Calculated properties

Within r2SCAN, an interfacial O vacancy in the SiO2/Si(001) model 2 (5.2 Å deep in the a-SiO2 layer measured from interface 1, bonded to 2 Si) (remark: one site in one model; a metastable level in HSE06; the same calculation in HSE06 missed its lab check) is found to have a (+2/+1) charge transition level above the Si VBM of 0.18 eV.
Within HSE06, a Si dangling bond (backed by three Si) near the interface of HfO2 on Si(001) (0.6 Å into the Si from interface 1, the upper (001) face of Si against HfO2) (remark: one site in one model; this method failed its lab check) is found to have a (0/-1) charge transition level above the Si VBM of 0.85 eV, a CTL (0/-1) depth below the Si CBM of 0.27 eV, a 0/-1 CTL referenced to the VBM of amorphous HfO2 of 3.03 eV and a (0/-1) charge transition level below the CBM of amorphous HfO2 of 2.52 eV.
Within TASK, a Si monovacancy near the interface between Si3N4 and Si(001) (3.8 Å on the Si side of interface 2, site bonded to 4 Si atoms) (remark: one site in one model; includes a wider rearrangement of the stack; the same calculation in HSE06 missed its lab check) is found to have a (0/-1) charge transition level above the Si VBM of 0.49 eV.
Within r2SCAN, an O vacancy near the interface of HfO2/SiO2 on Si(001) (Hf-coordinated site (CN = 3) in a-HfO2, d = 3.5 Å from interface 2, the first SiO2/HfO2 junction) (remark: one site in one model; a metastable level in HSE06; the glass itself may hold the carrier; a nearby site is lower; a lower state of another sort isn't counted; the same calculation in HSE06 missed its lab check) is found to have a (+1/0) charge transition level above the Si VBM of 0.67 eV.
Within HISS, interstitial H near the interfaces of the ZrO2/SiO2 stack on Si(001) (1.0 Å into the Si from interface 1, the upper (001) face of Si against SiO2, bonded to 2 Si at charge +1, bonded to 1 Zr at charge -1) (remark: one site in one model; one charge is only metastable; a lower state of another sort isn't counted; its depth differs with its charge; the same calculation in HSE06 missed its lab check) is found to have a (0/-1) charge transition level above the Si VBM of -0.78 eV.
a silicon dangling bond back-bonded to three silicon atoms near the interface of Al2O3 with Si(001) (0.6 Å inside the Si from interface 2, where its bottom (001) surface meets Al2O3) was studied in HISS (remark: one site in one model; the same calculation in HSE06 failed its lab check), where its (+1/0) charge transition level above the Si VBM equals 0.13 eV and its (0/-1) charge transition level above the Si VBM equals 1.11 eV.
Within HISS, a near-interface dangling-bond defect on a Si atom bonded to three other Si atoms, in Al2O3/SiO2 on (001) silicon (0.5 Å below the upper SiO2/Si(001) interface (interface 1), in the Si) (remark: one site in one model; one charge is only metastable; the same calculation in HSE06 failed its lab check) is found to have a (+1/0) charge transition level above the Si VBM of -0.07 eV.
an O vacancy with added H near the interface of Si4O5N2 on Si(001) (0.3 Å into the amorphous Si4O5N2 from interface 1) was studied in r2SCAN (remark: one site in one model; its depth differs with its charge; the same calculation in HSE06 missed its lab check), where its (0/-1) charge transition level above the Si VBM equals 0.69 eV.
an O vacancy near the interface of Hf0.5Zr0.5O2/SiO2 on Si(001) (0.9 Å into the amorphous Hf0.5Zr0.5O2 from interface 3, the second interface of SiO2 with Hf0.5Zr0.5O2, at a site bonded to 1 Si + 2 Zr) was studied in HSE06 (remark: one site in one model; one charge is only metastable; the glass itself may hold the carrier; this method missed its lab check), where its (0/-1) charge transition level above the Si VBM equals 1.31 eV, its CTL (0/-1) depth below the Si CBM equals -0.19 eV, its 0/-1 CTL referenced to the VBM of amorphous Hf0.5Zr0.5O2 equals 4.59 eV, its (0/-1) charge transition level below the CBM of amorphous Hf0.5Zr0.5O2 equals 0.72 eV, its 0/-1 CTL referenced to the VBM of amorphous SiO2 equals 5.17 eV and its (0/-1) charge transition level below the CBM of amorphous SiO2 equals 2.30 eV.